Computed values

Within r²SCAN, SrSm$_2$FeSe$_5$ (space group I4/mcm) is found to have a volume per atom of 25.2 Å³/atom.

Within r2SCANh, Bi$_{17}$In$_6$SbO$_{36}$ (space group P1) is found to have a magnetic moment per atom of 0.00 μB/atom.

Within DFT-LDA, the (110) surface of WGeAs (space group C2/m) is found to have a WF of 5.11 eV.

Within DD-RSH-CAM with spin-orbit coupling, AgZnGaSe$_3$ (space group C222$_1$) is found to have a calculated DD-RSH-CAM minimum direct gap minus fundamental gap of 0.00 eV.

Ca$_2$Ga$_2$O$_5$ (space group Pbca) was studied in HSE, where its calculated minimum direct band gap equals 4.94 eV.

Mg2HgS3 (space group Fdd2) was studied in G0W0 from r2SCAN, before the exciton, where its calculated G₀W₀ quasiparticle gap (excitonic effects neglected) equals 3.30 eV.

Within r2SCAN+rVV10, the (111) surface of NaNdPt$_4$ (space group F$\bar{4}$3m) is found to have a surface formation energy of 1.65 J/m2.

LaAsOS$_2$ (space group P2$_1$/c) was studied in an optimally tuned hybrid with spin-orbit coupling, where its calculated band gap equals 2.85 eV.

The (100) surface of Ta$_4$Nb$_4$Mo (space group I4/mmm) was studied in r²SCAN, where its WF equals 3.65 eV.

InGa$_{26}$N$_{27}$ (space group Fm$\bar{3}$m) was studied in r2SCANh, where its volume per atom equals 9.4 Å³/atom.

The (111) surface of Zr3SnO8 (space group P-43m) was studied in r²SCAN (remark: with the NH3 split), where its energy of adsorption of NH$_3$ at a metal or metalloid ion site equals -1.67 eV.

Within r²SCAN, LiBaAs (space group P$\bar{6}$m2) is found to have a volume per atom of 27.2 Å³/atom.